Simulation summary

compound; space group; case; method; remark; result
MgY₂; P4/mmm; -; r2SCAN+SOC; -; density of states within about 0.4 eV of the Fermi level 1.234 states/eV per atom
Hf4SnPbAs6; I-42m; +1.6% biaxial strain in the (100) plane, other dimensions held; OFR2; doubtful; density of states within about 0.4 eV of the Fermi level 0.408 states/eV per atom
TiRu₅; Amm2; -; HSE12s; -; density of states within about 0.4 eV of the Fermi level 0.874 states/eV per atom
Au₃Sn₆BiSb₂; C2/m; +1.5% uniaxial strain along [001], other dimensions held; optB86b-vdW; -; density of states within about 0.4 eV of the Fermi level 0.484 states/eV per atom
Ca₂HfZr₃Ir₄; C222; -; DFT-PBEsol; -; "density of states within about 0.4 eV of the Fermi level 0.637 states/eV per atom; shear modulus (Hill average) 33.94 GPa; Young's modulus (Hill average) 93.59 GPa; highest zone-centre vibration of the computed cell 263.5 cm⁻¹; energy of mixing from CaHf2Ir2 and CaZr2Ir2 in the I4/mmm structure 0.463 meV/atom; Poisson's ratio (Hill average) 0.379"
La₆As₂Se₃S; C2; on the lattice of La6P2Se3S; DFT-r2SCAN; -; density of states within about 0.4 eV of the Fermi level 0.464 states/eV per atom
Ba₂Ga₃Si; P6/mmm; -; optB86b-vdW; -; density of states within about 0.4 eV of the Fermi level 0.506 states/eV per atom
La₆Zn₄AlSn; I4/mmm; -; rev-vdW-DF2; -; density of states within about 0.4 eV of the Fermi level 0.898 states/eV per atom
V₂TiWS₈; Pmm2; -; rVV10; -; "density of states within about 0.4 eV of the Fermi level 0.492 states/eV per atom; spin polarisation near the Fermi level 18.47 %; shear modulus (Hill average) 26.01 GPa; Young's modulus (Hill average) 66.84 GPa; largest spin moment on one atom 0.772 μB; Poisson's ratio (Hill average) 0.285"
Sc₄InGa; Amm2; -; DFT-PBEsol; -; "density of states within about 0.4 eV of the Fermi level 1.174 states/eV per atom; highest zone-centre vibration of the computed cell 257.4 cm⁻¹"
CuV2O4; Fd-3m; -; DFT-PBEsol; not the ground state; "density of states within about 0.4 eV of the Fermi level 0.758 states/eV per atom; spin polarisation near the Fermi level 62.12 %; shear modulus (Hill average) 36.23 GPa; Young's modulus (Hill average) 101.5 GPa; elastic constant C11 220.4 GPa; elastic constant C12 145.0 GPa"
LuWO₄; P2/c; -; DFT-r2SCAN; -; density of states within about 0.4 eV of the Fermi level 0.382 states/eV per atom
Pt₄S₂Se₅Te; P3m1; -; sX-LDA; -; density of states within about 0.4 eV of the Fermi level 0.232 states/eV per atom
Nb4V3WAl4; P2/m; -; SCAN; -; density of states within about 0.4 eV of the Fermi level 0.770 states/eV per atom
Nb₆MoW₃; Amm2; -; DFT-PBEsol; -; "density of states within about 0.4 eV of the Fermi level 0.851 states/eV per atom; shear modulus (Hill average) 71.92 GPa; Young's modulus (Hill average) 195.3 GPa; highest zone-centre vibration of the computed cell 246.3 cm⁻¹; energy of mixing from Nb3Mo2 and Nb3W2 in the I4/mmm structure 0.330 meV/atom; Poisson's ratio (Hill average) 0.358"
MgScCu₃Ag; R3m; -; r2SCAN-L; -; "density of states within about 0.4 eV of the Fermi level 0.516 states/eV per atom; energy of mixing from MgScCu4 and MgScAg4 in the F-43m structure 33.99 meV/atom"
La₃P₂Te; Immm; -; DFT-HSE06; -; density of states within about 0.4 eV of the Fermi level 0.285 states/eV per atom
TiVMoCo; Imm2; -; DFT-PBEsol; -; density of states within about 0.4 eV of the Fermi level 0.800 states/eV per atom
NbPdGa; Fmm2; -; rev-vdW-DF2; -; density of states within about 0.4 eV of the Fermi level 0.419 states/eV per atom
Ag₂FeBr₄; Cmmm; -; DFT (LDA); -; "density of states within about 0.4 eV of the Fermi level 0.572 states/eV per atom; spin polarisation near the Fermi level -98.97 %; largest spin moment on one atom 3.449 μB"
La8AgAuAl2; I4/mmm; -; DFT-HSE06; -; "density of states within about 0.4 eV of the Fermi level 0.770 states/eV per atom; shear modulus (Hill average) 22.25 GPa; Young's modulus (Hill average) 54.78 GPa; Poisson's ratio (Hill average) 0.231; longitudinal speed of sound in a polycrystal 3.103 km/s; transverse speed of sound in a polycrystal 1.835 km/s"
MoFe2ScN; P4/mmm; -; DFT-HSE06; -; "density of states within about 0.4 eV of the Fermi level 0.403 states/eV per atom; largest spin moment on one atom 2.770 μB"
ZrAgGa; Amm2; -; r2SCAN+SOC; -; density of states within about 0.4 eV of the Fermi level 0.572 states/eV per atom
Ba₃HfTi₂P₆; C2/m; -; TM; -; "density of states within about 0.4 eV of the Fermi level 0.279 states/eV per atom; energy of mixing from BaTiP2 and BaHfP2 in the R-3m structure 6.974 meV/atom"
Ag5Pt; Pmmm; -; BEEF-vdW; -; density of states within about 0.4 eV of the Fermi level 0.322 states/eV per atom
Zr2VCr; R-3m; on the lattice of Zr2VMo; HISS; -; "density of states within about 0.4 eV of the Fermi level 0.507 states/eV per atom; spin polarisation near the Fermi level -26.26 %; largest spin moment on one atom 3.772 μB"
Hf₆W₃Pd₂Au; Cmmm; -; r2SCAN+D3(BJ); -; "density of states within about 0.4 eV of the Fermi level 0.682 states/eV per atom; energy of mixing from Hf2WPd and Hf2WAu in the P4/mmm structure 4.198 meV/atom"
Pd₂PtTeS₄Se; P1; -; optB88-vdW; -; "density of states within about 0.4 eV of the Fermi level 0.371 states/eV per atom; energy of mixing from Pt3TeS4Se and Pd3TeS4Se in the R3 structure 2.713 meV/atom"
LiAu (lithium auride); P4/nmm; 2 + 2 superlattice; SCAN; -; density of states within about 0.4 eV of the Fermi level 0.166 states/eV per atom
Ti₈Al₂BiSb; P-1; -; AM05; -; density of states within about 0.4 eV of the Fermi level 0.934 states/eV per atom
V₂Pd₈NiRu; C2/m; +2.4% uniaxial strain along [010]; DFT-r2SCAN; -; "density of states within about 0.4 eV of the Fermi level 1.069 states/eV per atom; energy relative to the unstrained cell 4.082 meV/atom; uniaxial stress, positive in tension 3.723 GPa"
ScHfTi₄; P-6; -; AM05; -; density of states within about 0.4 eV of the Fermi level 1.154 states/eV per atom